Computed values

1. bare Si(100), with buckled dimers (p(2×2)) versus amorphous Si3N4 with 4.3 NH2 and 4.3 NH per nm², initial uptake of SiHCl3 with no inhibitor, at 10 Pa precursor: transition-state theory on r2SCAN+rVV10 (no better than guessing on published processes) (remark: this method missed its lab check on sticking probabilities; first steps on ideal surfaces, not a film's selectivity; one patch of a glass that a learned potential made; the slab has a lower form; this approach missed its lab check on selectivity; uptake on Si3N4 may be too low) log10 R_uptake(bare Si) − log10 R_uptake(Si3N4) at 400 °C 1.2, log10 R_uptake(bare Si) − log10 R_uptake(Si3N4) at 500 °C 1.1, log10 R_uptake(bare Si) − log10 R_uptake(Si3N4) at 600 °C 0.9